Computed values

orthorhombic CsMn2V2O7Cl (space group Pma2, #28) by r²SCAN+U → bulk modulus 44 GPa
orthorhombic potassium europium niobium oxide K2EuNb5O15 (space group Pbam, #55) by DFT (r2SCAN) → field gradient Vzz (K) 1.43 ×10²¹ V/m², field gradient's asymmetry (K) 0.47, quadrupole coupling size (K) 2.09 MHz, highest NQR line (K) 1.08 MHz
rhombohedral K2HF (space group R-3m, #166) by DFT (r2SCAN) → calculated least direct gap 4.87 eV
hexagonal dysprosium manganese copper phosphide Dy2Mn3Cu9P7 (space group P-6, #174) by DFT (r2SCAN) → electrons per atom (filled shells, Dy 5d) 2.4, electrons per atom (filled shells, Mn 3d) 5.6, band centre from the Fermi level (filled shells, Mn 3d) -3.57 eV, electrons per atom (filled shells, Cu 3d) 9.7, band centre from the Fermi level (filled shells, Cu 3d) -4.00 eV, electrons per atom (filled shells, P 3p) 4.3
LiAgRhF6 (space group P-31c) by DFT (r2SCAN) → electrons per atom (filled shells, Ag 4d) 9.6, band centre from the Fermi level (filled shells, Ag 4d) -1.70 eV, electrons per atom (filled shells, Rh 4d) 6.8, band centre from the Fermi level (filled shells, Rh 4d) -2.85 eV, electrons per atom (filled shells, F 2p) 5.6, band centre from the Fermi level (filled shells, F 2p) -4.39 eV
orthorhombic Ni5GaAl2 intermetallic (space group Cmmm, #65) by DFT (r2SCAN) → field gradient Vzz (Ga) 5.07 ×10²¹ V/m², field gradient's asymmetry (Ga) 0.08, quadrupole coupling size (Ga) 20.9 MHz, highest NQR line (Ga) 10.5 MHz, field gradient Vzz (Al) 0.49 ×10²¹ V/m², field gradient's asymmetry (Al) 0.16
orthorhombic ordered Ga0.2Al0.8Sb (space group Imm2, #44) by r²SCAN+rVV10 → hole mass (along b) 0.32 m_e, hole mass (along c) 0.37 m_e, hole mass (along a) 0.41 m_e
rhombohedral LaPt2Cu intermetallic (space group R-3m, #166) by DFT (r2SCAN) → states at the Fermi level per eV per atom of its element (La 5d) 0.49, states at the Fermi level per eV per atom of its element (La 4f) 0.046, states at the Fermi level per eV per atom of its element (Pt 5d) 0.20, states at the Fermi level per eV per atom of its element (Cu 3d) 0.20
orthorhombic AgZn6In intermetallic (space group Pmm2, #25) by DFT (r2SCAN) → volume 15.9 Å³/atom
tetragonal InSn intermetallic (space group P4/mmm, #123) by DFT (r2SCAN) → field gradient Vzz (In) 4.16 ×10²¹ V/m², field gradient's asymmetry (In) 0.00, quadrupole coupling size (In) 77.6 MHz, highest NQR line (In) 12.9 MHz, field gradient Vzz (Sn) 6.11 ×10²¹ V/m², field gradient's asymmetry (Sn) 0.00
orthorhombic CaMg14Bi intermetallic (space group Amm2, #38) by DFT (r2SCAN) → states at the Fermi level per eV per atom of its element (Ca 3d) 0.66, states at the Fermi level per eV per atom of its element (Bi 6s) 0.011, states at the Fermi level per eV per atom of its element (Bi 6p) 0.29
monoclinic SrAl2SiS6 (space group C2/c, #15) by r²SCAN+rVV10 → hole mass (at 6° from the normal to the bc plane) 0.70 m_e, hole mass (along b) 0.93 m_e, hole mass (at 6° from c) 4.4 m_e
trigonal barium calcium vanadium fluoride BaCaVF6 (space group P-31c, #163) by r²SCAN+U → shear modulus 17.9 GPa, Young's modulus 48.6 GPa, Poisson ratio 0.36, density 3.64 g/cm³, hydrostatic bulk modulus 56.5 GPa, universal anisotropy index 1.6
tetragonal Ca2Pd3Bi4 intermetallic (space group I4/mmm, #139) by r²SCAN+rVV10 → absorption of a small sphere in water (400 to 700 nm) 24 μm²/μm³, absorption of a small sphere in water (700 to 1350 nm) 5.0 μm²/μm³
monoclinic La8IrAl2 intermetallic (space group C2/m, #12) by DFT (r2SCAN) → bulk modulus 43 GPa
tetragonal TbGa6 intermetallic (space group P4/nbm, #125) by DFT (r2SCAN) → mean Bader charge (Tb) 1.47 e, mean Bader charge (Ga) -0.25 e